When orthorhombic Hf$_2$NbZr$_3$GeSi$_2$ (space group Amm2) is calculated with AM05 (remark: doubtful: it includes the strain energy of another functional's geometry), the energy of mixing from Hf3Zr3GeSi2 and Nb3Zr3GeSi2 in the P-62m structure is -10.98 meV/atom.
When orthorhombic HfNb$_2$Zr$_3$GeSi$_2$ (space group Amm2) is calculated with optB88-vdW (remark: doubtful: it includes the strain energy of another functional's geometry), the energy of mixing from Hf3Zr3GeSi2 and Nb3Zr3GeSi2 in the P-62m structure is -8.059 meV/atom.